{"formula": "O diffusion along the Σ5(210)[001] STGB in fcc Au", "xc": "r²SCAN", "remark": "this method missed its lab check", "energy of the substitutional O above the most stable state of O there [eV]": 0.12, "energy of the interstitial O above the most stable state of O there [eV]": 0.00}